First-principles data

Calculations on yttrium at a substitutional site (Y_Si) in c-Si (q = -1, Y displaced from the lattice site after relaxation) with r²SCAN yield a distance from Y to Si (the 3 nearest Si among the neighbors of Y and of its starting site) of 2.79 Å and a distance from Y to Si (the 4th nearest Si among the neighbors of Y and of its starting site) of 2.88 Å. With HSE, we obtain for an yttrium-for-carbon substitution (Y_C) in 4H-SiC (4H structure, yttrium relaxes away from the quasi-cubic carbon site, net charge +2, 1 electron unpaired) (remark: from a small supercell, whose images affect the defect strongly) a distance from Y to Si (the nearest Si among the neighbors of Y and of its starting site) of 2.35 Å, a stretching force constant between Y and Si (the nearest Si among the neighbors of Y and of its starting site) of 15.2 eV/Å², a distance from Y to Si (the 2nd nearest Si among the neighbors of Y and of its starting site) of 2.35 Å, a stretching force constant between Y and Si (the 2nd nearest Si among the neighbors of Y and of its starting site) of 18.6 eV/Å², a distance from Y to C (the 2 nearest C among the neighbors of Y and of its starting site) of 2.44 Å and a stretching force constant between Y and C (the 2 nearest C among the neighbors of Y and of its starting site) of 5.5 eV/Å².